First-principles data

BaAg2SiS4 [I222] / r2SCAN+rVV10 / shear modulus of elasticity 18 GPa / elastic modulus 49 GPa
GaNb7O12 [R3] / DFT-r2SCAN / shear modulus of elasticity 70 GPa / elastic modulus 184 GPa
hexagonal Ta₂NbB₆ [P6/mmm] / DFT-r2SCAN / shear modulus of elasticity 211 GPa / elastic modulus 516 GPa
ThTaMoO6 [Pna21] / r2SCAN+U+rVV10 / shear modulus of elasticity 76 GPa / elastic modulus 202 GPa
tetragonal Zr₂Ge₂PS [P4mm] / DFT-r2SCAN / shear modulus of elasticity 81 GPa / elastic modulus 200 GPa
monoclinic Zr₂Ta₂C₃ [C2/m] / DFT-r2SCAN / shear modulus of elasticity 150 GPa / elastic modulus 367 GPa
cubic Si₃₃C₃₁ [P4̄3m] / DFT-r2SCAN / shear modulus of elasticity 193 GPa / elastic modulus 448 GPa
rhombohedral CsBa₇Ir₁₂O₃₈ [R3] / DFT-r2SCAN / shear modulus of elasticity 49 GPa / elastic modulus 130 GPa
orthorhombic Ti₂CrCo₃Sb₃ [Imm2] / DFT-PBEsol / shear modulus of elasticity 74 GPa / elastic modulus 191 GPa
PdSe2O5 [C2/c] / r2SCAN+rVV10 / shear modulus of elasticity 18 GPa / elastic modulus 45 GPa
monoclinic terbium sesquibromide [C2/m] / r2SCAN+rVV10 / shear modulus of elasticity 18 GPa / elastic modulus 44 GPa
orthorhombic TiFeGe₂ [Pbam] / DFT-r2SCAN / shear modulus of elasticity 79 GPa / elastic modulus 198 GPa
rhombohedral Sr₅Bi₂Te₂ [R3] / r2SCAN+rVV10 / shear modulus of elasticity 21 GPa / elastic modulus 52 GPa
monoclinic Zr₅OsTe₃ [C2/m] / DFT-r2SCAN / shear modulus of elasticity 32 GPa / elastic modulus 84 GPa
orthorhombic Pt₃Si / DFT-PBEsol / shear modulus of elasticity 51 GPa / elastic modulus 142 GPa
rhombohedral K₂BiSbTe₄ [R3̄m] / r2SCAN+rVV10 / shear modulus of elasticity 18 GPa / elastic modulus 45 GPa